DFT results

DFT (PBE) gives CuPt-ordered GaAs₀.₅Sb₀.₅ (at a pressure of 1.5 GPa) a (V − V0)/V0 of -2.653 %. DFT (PBE) predicts that ordered Sn₀.₇₅Ge₀.₂₅O₂ in C2/m (-4.5% axial strain along [100] at fixed cross-section) has a me* of 0.20 m_e. PBE+D3(BJ) gives ordered SnS₁.₅Se₀.₅ in Cm (under biaxial strain of +0.75% in the (100) plane) a cell length a of 13.32 Å, a lattice constant b of 3.744 Å, a cell length c of 6.470 Å, a D_calc of 4.851 g/cm^3, an avg. NN distance rNN of 2.613 Å and a min. Se–1NN distance of 2.702 Å. DFT (r2SCAN) predicts that Ni₆Ge₂P in P6̄2m (under biaxial strain of -1% in the (0001) plane) has a DOS within ~0.2 eV of EF of 0.223 states/eV per atom. SevenNet-l3i5 (machine-learned potential) predicts that copper aluminum ditelluride (CuAlTe₂) in R3̄m has a C44 of 14.77 GPa, a ν (Hill average) of 0.332, a polycrystalline longitudinal sound velocity of 3.723 km s⁻¹, a vt (polycrystal) of 1.867 km s⁻¹ and a ΘD (elastic) of 221.1 K. In experiments on CuAlTe2 (chalcopyrite, I-42d), the Debye temperature is 303 K. DFT (r2SCAN) predicts that hafnium (Hf) in Ibam has a D_calc of 13.24 g/cm^3, an avg. NN distance rNN of 2.986 Å, a cell length a of 5.454 Å, a lattice constant b of 8.161 Å, a cell length c of 6.033 Å and a minimum nearest-neighbour distance for Hf of 2.972 Å. Measurements on Hf (hcp, P63/mmc) find a density of 13.3 g/cm³ (298 K). DFT (PBE) gives Mn₂Ti₄Si₂Ge₃ in Ibam an average volume per atom of 15.5 A^3/atom. MACE-MPA-0 (machine-learned potential) predicts that ordered In₀.₅Sc₀.₅N in P4/mmm has a shear modulus (VRH average) of 115.4 GPa, a Young's modulus E in the Hill approximation of 285.4 GPa, a C11 of 362.9 GPa, a C12 of 75.89 GPa, a C13 of 110.8 GPa and a C33 of 307.0 GPa.